First-principles data

## orthorhombic AgNiF4 in #65
r²SCAN+U results
R(450 nm): 9 %
R(550 nm): 10 %
R(633 nm): 11 %
R(650 nm): 11 %

## hexagonal Ba2Pd7Al12 in #174
r2SCAN results
ε″ (interband, 3 eV): 15
ε″ (interband, 5 eV): 5.9

## Ba3Mg4 in I4/mmm
r2SCAN results
mean atomic volume: 39 Å3/atom

## orthorhombic TaNb14W in #65
r2SCAN results
small-sphere absorption in water over the 400–700 nm range: 13 μm²/μm³
small-sphere absorption in water over the 700–1350 nm range: 4.8 μm²/μm³

## triclinic C10H14B2Cl4N2O4Pt in #2
r²SCAN+rVV10 results
distance between the nearest platinum and chlorine atoms: 2.31 angstrom

## La3Au2In9 in Immm
r2SCAN results
electronic density of states at the Fermi level N(EF): 0.34 per eV per atom

## La2Ga2Se in R-3m
r²SCAN+rVV10 results
real part of the relative permittivity at 633 nm: 5.5
imaginary part of the dielectric constant at a wavelength of 633 nm: 18

## orthorhombic RuPd4Zn5 in #47
r2SCAN results
average volume of ruthenium atoms by Bader partitioning: 16.6 Å^3
average volume of palladium atoms by Bader partitioning: 16.5 Å^3
average volume of zinc atoms by Bader partitioning: 11.1 Å^3